Computed values

Crystal	Space group	Case	Method	Remark	Result
Al(CH3)3Cl* + TiCl3* → Al(CH3)2Cl* + Ti(CH3)Cl3* step on the (110) surface of Al3Ti with Al termination	-	-	RPBE//rev-vdW-DF2	the path's real top is probably higher; only an estimate, as no saddle converged	activation barrier from reactants adsorbed at infinite separation 0.08 eV
amorphous gallium-zinc oxide (1:5 Ga:Zn)	-	Zn atom (bonded to 4 O at 1.91 to 2.05 Å), undefected host, quenched structure no. 7	DFT (r2SCAN)	such values missed their lab check; a learned potential made the glass	zinc-67 quadrupolar coupling C_Q 22.3 MHz; electric-field-gradient (EFG) asymmetry η 0.70
Al3Y	P63/mmc	site-exchange disorder, chemical long-range order 0.75 on a scale from 0 for random to 1 for ordered	DFT (PBEsol)	the lattice partly rebuilt itself on relaxing	RMS atomic displacement from lattice sites 0.40 Å; maximum principal strain of any cell against the equal-volume ideal crystal, uncertainty up to 2 percentage points 2.1 %
amorphous InGaZnO_x (In/Ga/Zn molar ratio 1/3/6)	-	O atom (bonded to 2 In and 1 Ga; 2.74 Å from the defect) at an O vacancy holding two H (charge 0; as two H on metals; the missing O was bonded to 2 Ga and 1 Zn; nearest metals Ga at 1.8 Å, Ga at 1.9 Å, Zn at 2.5 Å, Ga at 2.6 Å and Zn at 3.2 Å)	HSE06 on r²SCAN geometries	such values missed their lab check; a learned potential made the glass	C_Q (e²qQ/h) of ¹⁷O 4.10 MHz
bare W(110)	-	Ga atom (bonded to 3 C, and to 3 W of the surface) of intact adsorbed GaMe3, coverage 0.88 per nm²	r²SCAN+rVV10	at best metastable, as a reacted form is lower	smallest bond length d(Ga–C) 1.98 Å; largest bond length d(Ga–C) 2.12 Å; length of the shortest bond from gallium to surface tungsten 2.72 Å; d_max(Ga–W_surf) 2.75 Å; vertical distance above the highest heavy atom of the adsorbate-free surface 2.2 Å
CoSi2 (cobalt disilicide)	Fm-3m	cleavage along a (111) plane doped with Re at Co sites, fluorite-type structure, 2.05 Re per nm² (1 per 4 primitive surface cells), charge-neutral cell, cleaved between atomic planes 1.53 Å apart, Si-terminated on both sides	r²SCAN+rVV10 on r²SCAN geometries	not checked against measurements	segregation energy per Re atom from the bulk to the relaxed fracture surface (negative for an embrittler) -0.69 eV; relative change in relaxed work of separation with respect to the pure crystal -5.9 %; relaxed cleavage energy (sum over both faces) 3.61 J/m^2
*CH2CH → *CH2C + *H on NiAl(100) (Al-terminated)	-	-	RPBE//rev-vdW-DF2	-	activation barrier relative to the adsorbed reactant 1.52 eV
hydrogen interstitial defect in a-Sn-Zn-O, Sn/Zn = 1/1	-	q = -1, hydroxyl with O–Zn = 1.98 Å and O–Sn = 2.12 Å, next O at 1.85 Å from H	DFT (r2SCAN)	a learned potential made the glass; this method's wavenumbers just missed their lab check	harmonic ν(O-H) 3420 1/cm; O–H bond length 0.981 Å; QTAIM charge of H 0.60 e
cubic lanthanum oxide	-	Ti_{i}	hybrid DFT (HSE06)	a lower state may be missing; less sure for a partly filled d or f shell; r2SCAN misplaces the host's 4f levels; the host's gap may be too narrow; this method missed its lab check	E(+/0) - E_VBM 4.48 eV; E_CBM - E(+/0) 0.47 eV
amorphous indium-gallium oxide (1:5 In:Ga)	-	O atom (bonded to 1 In and 2 Ga; 3.97 Å from the defect) at interstitial H (charge -1; as H on metal; nearest metals Ga at 1.7 Å, In at 1.8 Å, Ga at 2.3 Å, In at 2.8 Å and Ga at 3.6 Å)	LAK on r²SCAN geometries	such values missed their lab check; a learned potential made the glass; usually not the lowest form at this charge	C_Q (e²qQ/h) of ¹⁷O 5.40 MHz
the aqueous cleavage of the Ge-H bond of GeH(SiH3)2-H (a cluster model of SiGe) by HF2⁻ with NH4⁺	-	3 further explicit waters, etchant at 1 mol/L, its parts already together, direct path with no adduct	PBE0-D3(BJ)/SMD//B3LYP-D4	this method missed its lab check; the change with temperature is unreliable; ωB97M-V's barriers for Ge and SiGe are far above those from measured etch rates	log10(k_Eyring/s⁻¹) per bond at 80 °C with 1 mol/L pre-associated etchant -8.1
bare Ti(0001)	-	ordered monolayer of the phosphonic acid C12H27O3P (R-PO(OH)2 → RPO3H* + ½ H2, R = dodecyl)	BEEF-vdW on rev-vdW-DF2 geometries	not checked against measurements; r2SCAN+rVV10's magnetism here may be an artefact; a small difference, which magnifies errors; at one density or more, a packing that reacted further is lower, so the layer may not last; at one density or more, without spin, though the layer may be magnetic	ΔE per added molecule (3.37 → 3.85 molecules/nm², ΔE < 0 favorable) -3.0 eV
silicon (001) (clean, 2x1 reconstruction)	-	band of the symmetric Si-Cl stretch of Cl bonded to Si (one mode per cell) at the reacting site after the step SiH2Cl2(g) → SiHCl2* + H* (at the two atoms of one dimer (bare Si and bare C)), A_cell = 2.4 nm²	DFT (PBEsol)	not checked against measurements; the product may have lower forms; rough, from few k-points	in-plane infrared intensity I_x + I_y per cell 0.3 km/mol
zinc-blende silicon carbide	-	Li_{C}, charge state +1, 2 unpaired electrons, off-site Li resembling a vacancy-interstitial pair	hybrid DFT (HSE06)	from a small supercell, whose images affect the defect strongly; rough, as a distortion around the defect is nearly unstable	Li self-force constant along the softest principal axis 6.5 eV/Å²; on-site IFC of Li (intermediate axis) 11.9 eV/Å²; on-site force constant of Li along the stiffest direction 12.1 eV/Å²
CF4 on a Ge(100)-(2×1) slab whose dimers each hold one OH and one H, with all OH on the same side of the row	-	not dissociated, surface concentration 0.78E14 cm-2	r²SCAN+rVV10	-	surface deformation energy 0.01 eV; adsorbate distortion energy 0.00 eV; interaction energy of adsorbate and substrate frozen in their adsorbed geometries -0.28 eV; non-local van der Waals contribution to the adsorption energy -0.18 eV; ΔZPE_ads 0.02 eV; highest harmonic wavenumber of the adsorbate 1246 1/cm
amorphous Si2N2O network	-	reaction Si-N + H2S → Si-SH + H-N of one molecule with one Si-N bond, reacting bond 1.87 Å, picked for a low TS and a low product, attacked Si CN = 1 O + 3 N, leaving N CN(Si) = 3, angles to the bond 89°/153°	PBE0-D3(BJ) on r²SCAN+rVV10 geometries	barely checked against measurements; a learned potential made the glass; probably about 0.2 eV too low, to judge by coupled cluster on molecules; a higher saddle may lie on the way	energy of the transition state with respect to the separated reactants (free molecule and glass) 1.25 eV; reaction barrier measured from the molecule's most stable state beside the bond 1.08 eV